Simulation summary

HSE06 on r2SCAN+rVV10 geometries predicts that monolayer Ga2Se3 in the α-In2Se3 structure (under +1% biaxial strain, relaxed from a polar initial structure, fourfold-coordinated metal at the bottom and sixfold-coordinated metal on top) (remark: not checked against measurements) has an out-of-plane polarization P_2D (positive upward) of -11.50 pC/m and a voltage of the top-side vacuum with respect to the bottom-side vacuum of -1.298 V.

HSE06 on r2SCAN+rVV10 geometries predicts that a CuInP2S6-type monolayer of CuInP2S6 (at -4% biaxial strain, relaxed from a polar start, dipole pointing up) (remark: not checked against measurements) has an out-of-plane polarization P_2D (positive upward) of 4.240 pC/m and a voltage of the top-side vacuum with respect to the bottom-side vacuum of 0.479 V.